DFT results

unsupported 8-cation-layer Hf0.5Zr0.5O2 (101) slab cleaved from the tetragonal P42/nmc phase, indexed on a 3.6 × 3.6 × 5.2 Å cell, Hf and Zr in alternate planes, bare / r2SCAN+rVV10 (remark: not checked against measurements; the k-mesh can miss a band edge) / ionisation energy I (mean of top and bottom faces) 7.14 eV / electron affinity averaged over both surfaces 2.78 eV / calculated energy gap (counting any surface states) 4.36 eV